Computed values

[TASK] H_i point defect near the interface of a-HfO₂ on a-InGa₃Zn₂O₈, 0.9 Å into the amorphous InGa3Zn2O8 from interface 1, bonded to 1 O at charge +1, bonded to 1 O at charge -1 (remark: one site in one model; a metastable level in HSE06; the glass itself may hold the carrier; includes a wider rearrangement of the stack; the H stays a proton, with its electrons on the stack's own atoms; the same calculation in HSE06 missed its lab check): (0/-1) charge transition level above the VBM of amorphous InGa₃Zn₂O₈ = 2.07 eV
[ωB97X-D3(BJ)] the gas-phase ligand exchange TaCl5 + Al(N(CH3)2)3 → Ta(N(CH3)2)Cl4 + Al(N(CH3)2)2Cl: entropy of the singlet transition state for step 2 of 2 relative to the separated reactants at 298 K and 1 bar = -199.9 J/(mol K), ΔE_ZPE (separated reactants → transition state of singlet step 2 of 2) = 5.5 kJ mol⁻¹
[ωB97M-V//r2SCAN+rVV10] (101̄4) surface of MgCl₂, reaction Mg* + 2 Cl* + 2 NH3(g) → Mg vacancy + MgCl2(NH3)2(g) at a top Mg atom (originally bonded to 5 Cl), 1.56 nm² cell (remark: not checked against measurements): ΔE_overall per atom removed = 1.03 eV
[HSE06] cubic diamond (carbon), Fᵢ, neutral, 1 unpaired electron (remark: from a small supercell, whose images affect the defect strongly; rough, as an atom is too loosely held to be harmonic): F–C stretching force constant for the nearest C atom = 42.5 eV/Å², F–C stretching force constant for the 2nd nearest C atom = 10.8 eV/Å², k_stretch(F–C) for the 3rd nearest C = 15.2 eV/Å², radial spring constant between fluorine and the 4th to 5th closest carbon atoms = 14.4 eV/Å²
[r2SCAN on HSE06 geometries] 3C-SiC [F-43m], O on C's site next to a vacancy of Si, 3C polytype, charge 0, spin 1, about C3v symmetry, nucleus: C with 4 Si at 1.88 to 1.91 Å, 2.98 Å from the atom with the most spin, mean of 3 alike (remark: in a test radical the isotropic part was over 25% off the all-electron value): ¹³C isotropic hyperfine parameter a_iso = 6.38 MHz, ¹³C anisotropic hyperfine parameter b (A∥ = a + 2b) = 1.49 MHz
[ωB97M-V/SMD//B3LYP-D4] aqueous cleavage of the In-O bond of In(OH)2(H2O)-OGa(OH)2(H2O) (a cluster model of an oxide of In, Ga, Zn or Sn, such as IGZO or ITO) by HF2⁻, 3 further explicit waters, etchant at 1 mol/L, a path on which the metal first binds the new group (remark: this method missed its lab check; includes the metal's uptake of water; the metal may hold too few waters; forms with a further bridge, which can be much lower, were left out): relative electronic energy of the pre-reactive complex (separated reactants set to zero) = -133.5 kJ mol⁻¹, electronic energy of the first transition state relative to the separated reactants (In-F forms and In-O breaks) = -109.2 kJ/mol, electronic energy change from the separated reactants to the first intermediate (metal bearing a new group other than water, bond still intact) = -153.7 kJ mol⁻¹, electronic energy of TS2 (In–F bond formation) relative to separated reactants = -118.9 kJ mol⁻¹, electronic energy ΔE of intermediate 2 measured from the isolated reactants, with the bond retained and a new non-aqua ligand on the metal = -161.1 kJ mol⁻¹, electronic energy of the indium–oxygen bond cleavage transition state (TS3) referenced to the infinitely separated reactants = -121.2 kJ mol⁻¹
[HSE06] N occupying the oxygen site in amorphous 4:1:1 In-Ga-Zn oxide, at an O site originally bonded to In at 2.04 Å, In at 2.09 Å, In at 2.12 Å, Fermi level at the conduction band minimum, against ½N2 and ½O2 (remark: a learned potential made the glass; not checked against measurements, and a related check on crystals missed; one site in one model): ΔE_f (charge +1) = 5.16 eV, ΔE_f (charge -1) = 4.50 eV
[r2SCAN] Rh2Si [Pnma], off-center O on Rh's site, the 4c Rh site whose nearest neighbor is Si at 2.39 Å: defect relaxation volume (192-site supercell) = 0.1 Å³, separation between the defect atom and its nearest Si neighbour = 1.69 angstrom, off-center displacement of the O defect atom = 0.95 angstrom, net atomic charge of the O defect atom from Bader analysis = -1.55 e